Calculated properties

formula	space group	system	theory	remark	result
W atom inserted into amorphous HfO$_2$	-	E$_F$ = E$_g$/2 above the VBM	r2SCAN	not checked against measurements; a learned potential made the glass	most stable charge state 5 e
Rh atom inserted into amorphous Ge$_2$As$_3$Se$_5$	-	E$_F$ = E$_g$/2 above the VBM	r2SCAN+rVV10 on r2SCAN geometries	not checked against measurements; a learned potential made the glass; no lower charge was tried; the guest binds to a flaw of the glass in some cells	most stable charge state -1 e
Si	Fd-3m, cubic	substitutional O on the Si site at a perfect 60° dislocation, Burgers vector 1/2⟨110⟩, line along ⟨110⟩, glide plane (111), core structure: glide set, with a 5/7 ring and its core atoms paired along the line, one defect per 15.4 Å of line	HSE06 on r2SCAN geometries	not checked against measurements	most stable charge state (at the core, Fermi level at mid-gap) 0.00 e; most stable charge state (in the bulk, Fermi level at mid-gap) 0.00 e; transition level above the bulk valence band (0/-1, in the bulk) 0.81 eV
an extra Al atom in amorphous Hf2Si2O5N2	-	Fermi level at mid-gap	r2SCAN+rVV10 on r2SCAN geometries	not checked against measurements; a learned potential made the glass	most stable charge state 3 e
an extra K atom in amorphous HfSiO4	-	Fermi level at mid-gap	DD-PBE0 on r2SCAN geometries	not checked against measurements; a learned potential made the glass	most stable charge state 1 e
GaAs	F-43m, cubic	selenium on the arsenic sublattice at the Ga-core 30° Shockley partial dislocation, Burgers vector 1/6⟨112⟩, line along ⟨110⟩, glide plane (111), core structure: glide set, with its core atoms paired along the line, one defect per 16.0 Å of line	HSE06 on r2SCAN geometries	not checked against measurements	most stable charge state (at the core, Fermi level at mid-gap) 1 e; most stable charge state (in the bulk, Fermi level at mid-gap) 1 e
BAs	F-43m, cubic	In_B at the B core of the 30° Shockley partial dislocation, Burgers vector 1/6⟨112⟩, line along ⟨110⟩, glide plane (111), core structure: glide set, with its core atoms paired along the line, one defect per 13.5 Å of line	HSE06 on r2SCAN geometries	not checked against measurements	most stable charge state (at the core, Fermi level at mid-gap) 0.00 e; most stable charge state (in the bulk, Fermi level at mid-gap) 0.00 e
additional Zn atom in BPSG containing three B and two P atoms for every 14 Si atoms	-	E$_F$ = E$_g$/2 above the VBM	HSE06 on r2SCAN geometries	not checked against measurements; the glass is a bond-switching model; no lower charge was tried	most stable charge state 1 e
an extra Ca atom in amorphous Zn2SiO4	-	Fermi level at mid-gap	PBEsol on r2SCAN geometries	not checked against measurements; a learned potential made the glass	most stable charge state 2 e
amorphous SiBCN with 8% H and one added Y atom	-	E$_F$ = E$_g$/2 above the VBM	DD-PBE0 on r2SCAN geometries	not checked against measurements; the glass is a bond-switching model; the cell was lower at charge 0, which isn't counted; the guest binds to a flaw of the glass in some cells	most stable charge state 1 e
an extra Y atom in organosilicate glass (SiCOH) with one methyl group to each Si	-	Fermi level at mid-gap	HSE06 on r2SCAN geometries	not checked against measurements; the glass is a bond-switching model; a higher charge may be more stable	most stable charge state 1 e
Co atom inserted into amorphous Al$_2$SiO$_5$	-	E$_F$ = E$_g$/2 above the VBM	PBEsol on r2SCAN geometries	not checked against measurements; a learned potential made the glass	most stable charge state 1 e
Ca atom inserted into amorphous Zr$_2$Al$_2$O$_7$	-	E$_F$ = E$_g$/2 above the VBM	DD-PBE0 on r2SCAN geometries	not checked against measurements; a learned potential made the glass	most stable charge state 2 e
W interstitial in carbon-doped oxide (SiCOH) with CH3:Si = 2:3	-	E$_F$ = E$_g$/2 above the VBM	DD-PBE0 on r2SCAN geometries	not checked against measurements; the glass is a bond-switching model; a higher charge may be more stable; no lower charge was tried; this method may prefer other sites	most stable charge state 1 e
Mo atom inserted into amorphous MgSiO$_3$	-	E$_F$ = E$_g$/2 above the VBM	r2SCAN	not checked against measurements; a learned potential made the glass; a higher charge may be more stable	most stable charge state 3 e
SiC	P6$_3$mc, hexagonal	carbon on the silicon sublattice at the Si core of a vacancy-type Frank partial, 4H, 1/4[0001] Burgers vector, ⟨11-20⟩ line, (0001) fault, lowest core configuration found, one defect per 12.3 Å of dislocation line	HSE06 on r2SCAN geometries	not checked against measurements	most stable charge state (at the core, Fermi level at mid-gap) 0.00 e; most stable charge state (in the bulk, Fermi level at mid-gap) 0.00 e; transition level above the bulk valence band (+2/0, at the core) 1.11 eV
an extra Mg atom in amorphous La2O3	-	Fermi level at mid-gap	r2SCAN	not checked against measurements; a learned potential made the glass	most stable charge state 2 e
one extra Au atom in organosilicate glass (SiCOH) with a 1:1 methyl:Si ratio	-	E$_F$ = E$_g$/2 above the VBM	r2SCAN+rVV10 on r2SCAN geometries	not checked against measurements; the glass is a bond-switching model	most stable charge state 0.00 e
Be interstitial in carbon-doped oxide (SiCOH) with CH3:Si = 2:3	-	E$_F$ = E$_g$/2 above the VBM	r2SCAN+rVV10 on r2SCAN geometries	not checked against measurements; the glass is a bond-switching model; no lower charge was tried	most stable charge state 0.00 e
an extra Ru atom in amorphous Y2O3	-	Fermi level at mid-gap	DD-PBE0 on r2SCAN geometries	not checked against measurements; a learned potential made the glass	most stable charge state 2 e
extra Sr atom in amorphous hydrogenated SiC (SiC:H) containing 42% H	-	E$_F$ = E$_g$/2 above the VBM	r2SCAN+rVV10 on r2SCAN geometries	not checked against measurements; the glass is a bond-switching model; no lower charge was tried	most stable charge state 0.00 e
K atom inserted into amorphous Sc$_2$O$_3$	-	E$_F$ = E$_g$/2 above the VBM	DD-PBE0 on r2SCAN geometries	not checked against measurements; a learned potential made the glass	most stable charge state 1 e
Sn atom inserted into amorphous LaAlO$_3$	-	E$_F$ = E$_g$/2 above the VBM	PBEsol on r2SCAN geometries	not checked against measurements; a learned potential made the glass	most stable charge state 2 e
an extra Rh atom in amorphous In2O3	-	Fermi level at mid-gap	PBEsol on r2SCAN geometries	not checked against measurements; a learned potential made the glass; charge or spin leaves the guest in some cells; this method may prefer other sites	most stable charge state 3 e